formula; space group; system; method; remark; result
GeSi2C2Sn; P3m1; Ga_{Ge}, site fraction 1/4; WC; doubtful: it includes the strain energy of another functional's geometry; energy of substitution -0.05 eV
AgCuNiSn; Pm; In_{Ag} (next to 2 Ag, 2 Cu, 4 Ni and 4 Sn), 25% In doping; rev-vdW-DF2; -; mean density of states in a window of roughly ±0.4 eV centred on EF 0.407 states/eV per atom
WMoN2; P3m1; (11-20)-oriented surface, 5.9 Å thick film; DFT-PBE; doubtful: the gap is so narrow that the bands may be crossed or inverted; theoretical bandgap 0.05 eV
MnNi2Si; -; slab model of the (110) surface, ≈8-Å-thick layer; r2SCAN+rVV10; -; magnetization M 1.16 μB per atom